{"compound": "aluminium nitride (AlN)", "observed": "band gap 6.2 eV (2H, 300 K)", "method": "LDA", "theoretical VBM–CBM gap [eV]": 4.26}
{"compound": "CrGaO3", "space_group": "No. 155", "system": "+2.25% biaxial strain in the (0001) plane", "method": "PBEsol", "a [Å]": 5.109, "unit cell dimension c [Å]": 13.04, "crystallographic density Dx [g/cm3]": 5.737, "average nearest-neighbour interatomic distance [Å]": 1.968, "minimum first-shell coordination distance d_min of O [Å]": 1.958, "longest O–neighbour distance in the first coordination sphere [Å]": 2.078}
{"compound": "ordered Sn0.75Ge0.25O2", "space_group": "No. 3", "method": "HSE06@PBE", "theoretical VBM–CBM gap [eV]": 3.03}
{"compound": "ordered Hg0.5Zn0.5Se0.5Te0.5", "space_group": "No. 156", "method": "PBEsol", "a [Å]": 4.275, "unit cell dimension c [Å]": 7.144, "crystallographic density Dx [g/cm3]": 6.941, "average nearest-neighbour interatomic distance [Å]": 2.591}
{"compound": "ordered AlTe0.25Se0.5S0.25", "system": "isolated sheet, +4% uniaxial strain in its plane, at right angles to a shortest lattice vector", "method": "PBE0@PBE", "remark": "doubtful", "valence band maximum below the vacuum level [eV]": 6.06}
{"compound": "cubic lanthanum aluminum oxide", "space_group": "No. 221", "method": "PBE", "remark": "doubtful", "hole effective mass (harmonic mean over directions) [m₀]": 0.906}
{"compound": "Ge7Se6Te", "space_group": "C2/m", "system": "at 3 GPa", "method": "LAK", "cell volume per atom [Å3/atom]": 23.6}
{"compound": "HgZnGaSb2", "space_group": "No. 10", "system": "at 4 GPa", "method": "MACE-MPA-0 (machine-learned potential)", "cell volume per atom [Å3/atom]": 24.5}
{"compound": "MnPtFe6", "space_group": "No. 123", "method": "MACE-MPA-0 (machine-learned potential)", "polycrystalline shear modulus in the Voigt-Reuss-Hill approximation [GPa]": 51.70, "Hill-averaged Young's modulus [GPa]": 137.1, "elastic stiffness c11 [GPa]": 160.9, "elastic stiffness c12 [GPa]": 95.17, "elastic stiffness c13 [GPa]": 131.5, "elastic stiffness c33 [GPa]": 169.0}
{"compound": "AlB5Sb6", "space_group": "No. 187", "method": "PBE+D3(BJ)", "remark": "doubtful", "electronic density of states near the Fermi level (within about 0.4 eV) [states/eV per atom]": 0.278}
{"compound": "CdSnGe2O4", "space_group": "Cm", "method": "rev-vdW-DF2", "cell volume per atom [Å3/atom]": 14.7}
{"compound": "Zr3Cu4Pb2", "space_group": "P-62m", "method": "PBEsol", "crystallographic density Dx [g/cm3]": 9.726, "average nearest-neighbour interatomic distance [Å]": 2.579, "a [Å]": 6.641, "unit cell dimension c [Å]": 4.212, "average of the 9 shortest interatomic distances from the Pb site [Å]": 2.853}
{"compound": "MoNi", "space_group": "No. 166", "method": "MACE-MPA-0 (machine-learned potential)", "remark": "doubtful: the cell is unstable against strain in DFT", "elastic stiffness c44 [GPa]": 58.57, "Poisson's ratio (Hill)": 0.418, "longitudinal sound velocity vl (polycrystalline) [km/s]": 5.196, "vt (polycrystal) [km/s]": 1.950, "Debye temperature from elastic wave velocities [K]": 277.3}
{"compound": "MoRu", "space_group": "No. 123", "method": "PBEsol", "minimum optical phonon frequency ω_min at the Γ point (imaginary modes negative) [cm⁻¹]": 160.9}
{"compound": "Cs6MnFeO5", "space_group": "No. 8", "method": "PBE+U", "cell volume per atom [Å3/atom]": 27.6}
{"compound": "Zn6AlBi", "space_group": "No. 166", "method": "PBE", "formation enthalpy [eV atom⁻¹]": 0.12}
{"compound": "ordered Sn0.5Si0.5O2", "space_group": "No. 5", "system": "-1.2% biaxial strain in the (010) plane", "method": "PBE+D3(BJ)", "electron effective mass m* [m₀]": 0.60}
{"compound": "thortveitite-type indium digermanate", "space_group": "No. 12", "method": "PBE", "electron effective mass m* [m₀]": 0.24}
{"compound": "In2Y3Al3N8", "space_group": "Cm", "method": "r2SCAN", "hole effective mass (harmonic mean over directions) [m₀]": 1.637}
{"compound": "ordered Sn0.75Ge0.25S0.5Se1.5", "space_group": "No. 164", "method": "HSE06", "theoretical VBM–CBM gap [eV]": 0.67}
{"compound": "ordered In0.5Al0.5Sb", "space_group": "No. 115", "method": "PBE", "Debye temperature from elastic wave velocities [K]": 228.4}
{"compound": "VSn2Se6", "space_group": "No. 164", "method": "LDA", "formation enthalpy [eV atom⁻¹]": -0.41}
{"compound": "La4Se3S2O2", "space_group": "No. 38", "system": "at 1 GPa", "method": "PW91", "theoretical direct gap Eg,dir [eV]": 1.082}
{"compound": "AuCd3", "space_group": "No. 221", "method": "PBEsol", "electronic density of states near the Fermi level (within about 0.2 eV) [states/eV per atom]": 0.289}
{"compound": "Li4Nb3Mn3Te2O16", "space_group": "No. 8", "method": "r2SCAN", "remark": "not the ground state; doubtful", "hole effective mass (harmonic mean over directions) [m₀]": 8.733}
{"compound": "CdPbSSe", "space_group": "R3m", "method": "AM05", "minimum optical phonon frequency ω_min at the Γ point (imaginary modes negative) [cm⁻¹]": 67.66}
{"compound": "ordered MgS0.5Te0.5", "space_group": "No. 8", "method": "PET-OMat-S (machine-learned potential)", "cell volume per atom [Å3/atom]": 28.2}
{"compound": "Ag4TiSe2S2", "space_group": "No. 113", "method": "PBE", "remark": "doubtful: it includes the strain energy of another functional's geometry", "formation enthalpy [eV atom⁻¹]": -0.43}
{"compound": "fct iron platinum", "system": "+1% biaxial strain in the (001) plane", "method": "PBEsol", "out-of-plane strain ε⊥ for the (001) orientation [%]": -1.046}
{"compound": "Nb3V2N5", "space_group": "No. 139", "system": "-0.5% biaxial strain in the (001) plane", "method": "PET-OMat-S (machine-learned potential)", "elastic strain energy [meV per atom]": 1.044, "half-trace of the in-plane stress tensor (compression negative) [GPa]": -3.309}
{"compound": "Pb2GeSi5", "space_group": "Cm", "system": "on the lattice of Sn2GeSi5", "method": "LDA", "remark": "doubtful", "electronic density of states near the Fermi level (within about 0.2 eV) [states/eV per atom]": 0.087}
{"compound": "calcite-type zinc(II) carbonate", "system": "-0.8% biaxial strain in the (0001) plane", "observed": "unstrained ZnCO3 (calcite type, R-3c): density 4.43 g/cm³; unstrained ZnCO3 (smithsonite, R-3c): a = 4.653 Å", "method": "r2SCAN", "a [Å]": 4.613, "unit cell dimension c [Å]": 15.08, "crystallographic density Dx [g/cm3]": 4.494, "average nearest-neighbour interatomic distance [Å]": 1.446, "minimum first-shell coordination distance d_min of C [Å]": 1.284, "longest C–neighbour distance in the first coordination sphere [Å]": 1.284}